First-principles data

Calculations on AgP2 (P21/c) (-1% biaxial strain in the (100) plane) with GW (G₀W₀@r2SCAN) yield a calculated band gap E_g of 0.96 eV.
With SG4, we obtain for Ga6AlAsSb6 (Imm2) (-0.5% uniaxial strain along [100]) a calculated band gap E_g of 0.24 eV.
With r2SCAN, we obtain for Li3Au4Zn (P4/mmm) a calculated band gap E_g of 0.00 eV.
Calculations on gallium sesquisulfide (Imm2) with GW (G₀W₀@r2SCAN) yield a calculated band gap E_g of 3.07 eV. As measured, Ga2S3 (α) has an optical gap of 3.42 eV (77 K).